Calculated properties

one potassium atom on an unsupported 1H-phase MoS₂ monolayer with one sulfur vacancy on the upper side, at the energy maximum along the penetration reaction coordinate; r2SCAN+rVV10; z (mid-plane of the sheet = 0): -0.84 Å; Bader charge on the K atom: 0.63 e; Hirshfeld moment on K: 0.03 μ_B; M_tot: 1 μ_B; shortest K-Mo distance: 2.49 Å; shortest K-S distance: 2.52 Å
one Li atom on free-standing monolayer 1H-TaS2 with one S vacancy in the upper face, at the transition state for passing through; rev-vdW-DF2; z (mid-plane of the sheet = 0): -0.27 Å; Bader charge on the Li atom: 0.79 e; Hirshfeld moment on Li: 0.00 μ_B; M_tot: 0 μ_B; shortest Li-S distance: 2.05 Å; shortest Li-Ta distance: 2.27 Å
lone niobium adatom on suspended monolayer 1H-MoS₂ with one oxygen dopant replacing an S atom of the upper face, landing site when arriving from above; r2SCAN+rVV10 (remark: this method missed its lab check); z (mid-plane of the sheet = 0): 2.18 Å
Ru adatom on a free-standing 1T-PtS₂ monolayer containing a single top-layer S vacancy, landing site when arriving from above; r2SCAN+rVV10 (remark: this method missed its lab check); z (mid-plane of the sheet = 0): 1.40 Å
lone antimony adatom on suspended monolayer 1H-WSe₂ with one oxygen dopant replacing an Se atom of the upper face, landing site when arriving from above; r2SCAN+rVV10 (remark: this method missed its lab check); z (mid-plane of the sheet = 0): 4.16 Å
single Ag atom on free-standing monolayer 1H-WSe₂ with a V_WSe3 vacancy complex (one W and three neighbouring Se, cut from the upper face), at the energy maximum along the penetration reaction coordinate; r2SCAN+rVV10; z (mid-plane of the sheet = 0): -1.44 Å; Bader charge on the Ag atom: 0.10 e; Hirshfeld moment on Ag: 0.04 μ_B; M_tot: 1 μ_B; shortest Ag-Se distance: 2.61 Å; shortest Ag-W distance: 2.76 Å
lone antimony adatom on suspended monolayer 1H-MoSe₂ with one oxygen dopant replacing an Se atom of the upper face, landing site when arriving from above; r2SCAN+rVV10 (remark: this method missed its lab check); z (mid-plane of the sheet = 0): 4.00 Å
one O atom on free-standing monolayer h-BN with a single N vacancy, the relaxed defect's two sides differ, and one is called the upper, where it lands from above; r2SCAN+rVV10; height above the sheet's mid-plane: 0.08 Å; O Bader charge: -1.66 e; magnetic moment in the PAW sphere of O: 0.03 μB; closest O···B contact distance between guest and sheet: 1.44 Å; maximal single-atom displacement in the host sheet: 0.74 Å; net spin magnetisation: 1 μ_B
single Rh atom on bicrystalline freestanding monolayer h-BN, 21.8° tilt boundary, 5-7 ring structure with B-B bonds, landing site when arriving from above; r2SCAN+rVV10 (remark: this method missed its lab check); z (mid-plane of the sheet = 0): 2.04 Å
Al adatom on a free-standing 1H-MoS₂ monolayer with a nearest-neighbour S divacancy in the top layer, at the energy maximum along the penetration reaction coordinate; r2SCAN+rVV10; z (mid-plane of the sheet = 0): -0.51 Å; Bader charge on the Al atom: 1.88 e; Hirshfeld moment on Al: 0.04 μ_B; M_tot: 1 μ_B; shortest Al-S distance: 2.12 Å; shortest Al-Mo distance: 2.37 Å
single Ir atom on free-standing monolayer 1H-MoSe₂ with a V_MoSe3 vacancy complex (one Mo and three neighbouring Se, cut from the upper face), at the energy maximum along the penetration reaction coordinate; r2SCAN+rVV10 (remark: the top is a crossing of two electronic states); z (mid-plane of the sheet = 0): -0.09 Å; Bader charge on the Ir atom: -0.34 e; Hirshfeld moment on Ir: 0.13 μ_B; M_tot: 1 μ_B; shortest Ir-Se distance: 2.41 Å; shortest Ir-Mo distance: 2.95 Å
one Ga atom on free-standing monolayer 1H-MoS2 with a vacancy of one Mo and three of its S neighbours (cut from the upper face), where it lands from above; r2SCAN+rVV10 (remark: this method missed its lab check); z (mid-plane of the sheet = 0): 2.62 Å
Ag adatom on a free-standing 1T-PtS₂ monolayer containing a single top-layer S vacancy, at the energy maximum along the penetration reaction coordinate; r2SCAN+rVV10; z (mid-plane of the sheet = 0): -0.74 Å; Bader charge on the Ag atom: 0.44 e; Hirshfeld moment on Ag: 0.04 μ_B; M_tot: 1 μ_B; shortest Ag-S distance: 2.34 Å; shortest Ag-Pt distance: 2.66 Å
one zirconium atom on an unsupported 1H-phase WS₂ monolayer with one sulfur vacancy on the upper side, landing site when arriving from above; r2SCAN+rVV10 (remark: this method missed its lab check); z (mid-plane of the sheet = 0): 2.07 Å
one nickel atom on an unsupported 1H-phase MoS₂ monolayer with one sulfur vacancy on the upper side, landing site when arriving from above; r2SCAN+rVV10 (remark: this method missed its lab check); z (mid-plane of the sheet = 0): 1.68 Å
one tantalum atom on an unsupported 1H-phase MoSe₂ monolayer with one selenium vacancy on the upper side, adatom binding site reached from the lower side; r2SCAN+rVV10 (remark: this method missed its lab check); z (mid-plane of the sheet = 0): -3.53 Å
Li adatom on a free-standing 1H-MoS₂ monolayer with a nearest-neighbour S divacancy in the top layer, at the energy maximum along the penetration reaction coordinate; r2SCAN+rVV10; z (mid-plane of the sheet = 0): 0.54 Å; Bader charge on the Li atom: 0.85 e; Hirshfeld moment on Li: 0.02 μ_B; M_tot: 1 μ_B; shortest Li-S distance: 2.31 Å; shortest Li-Mo distance: 2.52 Å
one Cr atom on free-standing monolayer 1H-MoSe2 with a vacancy of one Mo and three of its Se neighbours (cut from the upper face), at the transition state for passing through; r2SCAN+rVV10; z (mid-plane of the sheet = 0): -0.15 Å; Bader charge on the Cr atom: 0.81 e; Hirshfeld moment on Cr: 3.04 μ_B; M_tot: 2 μ_B; shortest Cr-Se distance: 2.31 Å; shortest Cr-Mo distance: 2.65 Å
one Mo atom on free-standing monolayer 1H-MoTe2 with O in place of one Te of the upper face, where it lands from above; r2SCAN+rVV10 (remark: this method missed its lab check); z (mid-plane of the sheet = 0): 2.69 Å
single Au atom on free-standing monolayer 1H-MoSe₂ with a V_MoSe3 vacancy complex (one Mo and three neighbouring Se, cut from the upper face), adatom binding site reached from the lower side; r2SCAN+rVV10 (remark: this method missed its lab check); z (mid-plane of the sheet = 0): -1.87 Å
one nickel atom on an unsupported 1H-phase MoTe₂ monolayer with one tellurium vacancy on the upper side, landing site when arriving from above; r2SCAN+rVV10 (remark: this method missed its lab check); z (mid-plane of the sheet = 0): 1.45 Å
lone gold adatom on suspended monolayer 1H-WS₂ with one oxygen dopant replacing an S atom of the upper face, landing site when arriving from above; r2SCAN+rVV10 (remark: this method missed its lab check); z (mid-plane of the sheet = 0): 3.43 Å
lone sodium atom on a free-standing one-layer GaSe membrane with one missing Se atom in the top face, at the energy maximum along the penetration reaction coordinate; r2SCAN+rVV10; z (mid-plane of the sheet = 0): -1.85 Å; Bader charge on the Na atom: 0.79 e; Hirshfeld moment on Na: 0.01 μ_B; M_tot: 1 μ_B; shortest Na-Se distance: 2.48 Å; shortest Na-Ga distance: 2.57 Å
one Pb atom on free-standing monolayer 1H-MoS2 with two neighbouring S vacancies in the upper face, at the transition state for passing through; r2SCAN+rVV10; z (mid-plane of the sheet = 0): -1.31 Å; Bader charge on the Pb atom: 0.70 e; Hirshfeld moment on Pb: 0.00 μ_B; M_tot: 0 μ_B; shortest Pb-S distance: 2.39 Å; shortest Pb-Mo distance: 2.61 Å